Simulation summary

When interstitial oxygen near the interfaces of SiO2 with the two polar faces of 4H-SiC (model 3) (0.7 Å into the amorphous SiO2 from interface 1, the Si face, (0001), of 4H-SiC against SiO2, bonded to 1 C + 1 Si at charge +2, bonded to 2 Si at charge -2) is calculated with r2SCAN (remark: one site in one model; one charge is only metastable; the same calculation in HSE06 missed its lab check), the (+1/0) charge transition level above the VBM of 4H-SiC is -0.04 eV.